Compound  Symmetry  Case  measured  Method  Remark  Formation enthalpy [eV/atom]
Li8Po3Te  Pm-3m  -  -  r2SCAN meta-GGA  -  -1.1
BaSr4Ca  P4/mmm  -  -  WC  -  0.0
CsMg4P2As  P4/mmm  -  -  LAK  -  -0.8
Sc2ZrAlN  P4/mmm  -  -  MACE-MPA-0 (machine-learned potential)  -  -1.1
MgLa2SiO6  I4/m  -  -  DFT (PBEsol)  -  -3.3
ordered Zr0.25Ti0.75S2  R-3m  -  -  DFT (PBEsol)  -  -1.4
ZnHOF  R3m  started as R3m  -  DFT-LDA  doubtful: it includes the strain energy of another functional's geometry  -1.9
ZrAlC  P4/nmm  -  -  LAK  doubtful: it includes the strain energy of another functional's geometry  -0.6
BaCuAs  P-6m2  -  -  rSCAN  -  -0.9
NbSi  Pnma  -  -  r2SCAN meta-GGA  -  -0.6
Sr2Ni2Ru2SiGe3  C2  -  -  rSCAN  doubtful: it includes the strain energy of another functional's geometry  -0.6
HfW2TiSi4  Pm  -  -  DFT (PBEsol)  -  -0.5
In2AlP3  P3m1  -  -  r2SCAN meta-GGA  -  -0.5
A15 Nb3Ir  -  -  -  PET-MAD-S 1.6 (machine-learned potential)  -  -0.5
In2AlGaSbAs3  Cm  -  -  r2SCAN meta-GGA  -  -0.4
BaLaAu2Sn2  P-3m1  -  -  TPSS  -  -0.8
Sr2LuFeO6  Fm-3m  -  -  LAK  not the ground state  -2.8
BaCuAlSi2  I-4m2  -  -  DFT (PBEsol)  -  -0.3
ordered SnSe0.5Te0.5  Pmmn  -  -  PET-OMat-S (machine-learned potential)  -  -0.4
SrCaCu2As2  P-3m1  -  -  DFT (PBEsol)  -  -0.8
zinc telluride  I4/m  -  ZnTe (F-43m): formation enthalpy = -119.3 kJ/mol (298 K)  WC  doubtful: it includes the strain energy of another functional's geometry  -0.3
Ta6GaSi  Pm-3  -  -  PET-OMat-S (machine-learned potential)  -  -0.2
Sc2CoAg  P4/mmm  -  -  HSE06 hybrid DFT  -  -0.4
La2InSi  Fm-3m  -  -  r2SCAN meta-GGA  -  -0.5